Calculated properties

Compound, Case, Method, Remark, Result
Si–N bond cleavage by aqueous OH⁻ in the silicon nitride cluster model Si(OH)3-NHSiH3, "with 2 extra explicit water molecules and 1 M etchant, via an associative route", DLPNO-CCSD(T)/CBS//B3LYP-D4 plus ωB97M-V/SMD solvation, this method missed its lab check, "ΔG(separated reactants → reactant complex) at 25 °C -20.5 kJ mol⁻¹; ΔG_TS1 relative to the sum of the isolated reactants (Si–O bond making, T = 25 °C) 34.1 kJ mol⁻¹; Gibbs free energy of the first intermediate (adduct) relative to the separated reactants at 25 °C 1.0 kJ mol⁻¹; G_rel of the 2nd TS (H transfer, 25 °C, reference: reactants at infinite separation) 36.4 kJ mol⁻¹; relative Gibbs energy of the adduct INT2 (25 °C, separated reactants as zero) 33.3 kJ mol⁻¹; ΔG of the product complex vs. separated reactants (25 °C) -45.7 kJ mol⁻¹"
gaseous Ni(EtCp)2, name: bis(ethylcyclopentadienyl)nickel, G0W0@ωB97X-D3(BJ)//ωB97X-D3(BJ), not checked against measurements, "E_B of occupied level 25 (numbered from the HOMO, degenerate levels grouped) 14.4 eV; E_B of occupied level 26 (numbered from the HOMO, degenerate levels grouped) 15.4 eV; E_B of occupied level 27 (numbered from the HOMO, degenerate levels grouped) 15.4 eV; E_B of occupied level 28 (numbered from the HOMO, degenerate levels grouped) 16.5 eV; E_B of occupied level 29 (numbered from the HOMO, degenerate levels grouped) 16.6 eV; E_B of occupied level 30 (numbered from the HOMO, degenerate levels grouped) 17.5 eV"
"monoclinic Hf0.5Zr0.5O2 (P21/c) alloyed with Y and W at 6.25% and 3.12% of the metal sites, respectively", "stress-free, Zr15Hf14Y2WO64 SQS supercell, one configuration", DFT (PBEsol), not checked against measurements, relative energy with respect to the ferroelectric Pca2_1 phase -48.1 meV per formula unit
single Co adatom on the Cu(111) surface alloy with 25 at.% Mg in the outermost layer, -, transition-state theory on r²SCAN+rVV10, "not checked against measurements; a lower route may have been missed; the added element's arrangement is assumed; the prefactor is assumed, and may be tenfold off", surface exchange rate per path for the adatom at 25 °C 0.00059 s⁻¹; surface exchange rate per path for the adatom at 100 °C 0.94 s⁻¹; surface exchange rate per path for the adatom at 250 °C 4200 s⁻¹; surface exchange rate per path for the adatom at 400 °C 440000 s⁻¹